With r²SCAN+rVV10, we obtain for ZnMg2SeS2 (space group Cmc21, orthorhombic) a shear modulus of 22 GPa and a Young's modulus of 60 GPa.

With r2SCAN, we obtain for Ba9Ge4O (space group I4/m) a density of 5.03 g/cm³, an energy above competing phases of 31 meV/atom and a cohesive energy of 3.54 eV/atom.

Calculations on IrSc2O6 (space group P42/mnm, tetragonal) with Boltzmann equation in r²SCAN (remark: without scattering by spins) yield a ratio of the best direction's lattice thermal conductivity to the worst's at 300 K by the Boltzmann equation in r2SCAN of 1.06, a lattice thermal conductivity in its worst direction at 300 K by the Boltzmann equation in r2SCAN of 13.27 W/(m K) and a mean lattice thermal conductivity in r2SCAN at 300 K of 13.55 W/(m K).

Calculations on Sn3Pd4Sr2 (space group Cmce, orthorhombic) with Meep, on r²SCAN yield a wire-grid extinction ratio at 365 nm of 16.9 dB and a wire-grid transmittance at 365 nm of 62 %.

With r²SCAN+rVV10, we obtain for a (10-17)-oriented AuSb3 surface (space group R-3m, rhombohedral) a work function of 4.45 eV.

With DD-RSH-CAM with spin-orbit coupling, we obtain for LaTiSbO6 (space group P312) a theoretical band gap of 6.18 eV.

With r2SCAN, we obtain for GaCd2AgS4 (space group Pmn21, orthorhombic) an energy of formation of -0.72 eV per atom.

Calculations on Zr6C5 (space group C2/m, monoclinic) with r²SCAN with the coupling to phonons yield a Sommerfeld coefficient γ in r2SCAN of 7.75 mJ/(mol K²).